{"compound": "YScSb", "space_group": "I4/mmm, tetragonal", "method": "PBEsol", "E_form [eV/atom]": -0.91}
{"compound": "Ca2LaScCu2Se6", "space_group": "Pm, monoclinic", "method": "PBEsol", "remark": "doubtful", "electron effective mass [m_0]": 0.49}
{"compound": "Ca3TiAl2O9", "space_group": "P-3m1, trigonal", "method": "optB88-vdW", "remark": "doubtful: it includes the strain energy of another functional's geometry", "E_form [eV/atom]": -3.22}
{"compound": "Pd5NiGe4", "space_group": "Pm, monoclinic", "method": "HSE06", "calculated bandgap [eV]": 0.00}
{"compound": "C16H11N3", "space_group": "P-1, triclinic", "system": "at 4 GPa", "method": "rVV10", "remark": "doubtful: the cell isn't fully relaxed", "electron effective mass [m_0]": 3.57}
{"compound": "Sr2LuInTe4", "space_group": "Imma, orthorhombic", "system": "C2/m-type order, 46% pairs of dissimilar atoms", "method": "r²SCAN", "density [g/cm³]": 5.791, "mean NN distance [Å]": 3.175, "lattice parameter a [Å]": 9.229, "b lattice parameter [Å]": 9.316, "cell length c [Å]": 13.01}
{"compound": "CaLaAlSn", "space_group": "Amm2, orthorhombic", "system": "with the lattice vectors of CaLaGaSn", "method": "HSE06", "incompressibility [GPa]": 54}
{"compound": "Eu3SnZnTe5", "space_group": "R3m, rhombohedral", "system": "at 2 GPa", "method": "r²SCAN", "mean atomic volume [Å³/atom]": 30.9}